Computed values

RuSi2Ti2, (100)-oriented film, about 9 Å thick (on the ordered crystal's own axes), with Ta for the outermost Ti; DFT-HSE06; electronic density of states near the Fermi level (within about 0.2 eV): 0.318 states/eV per atom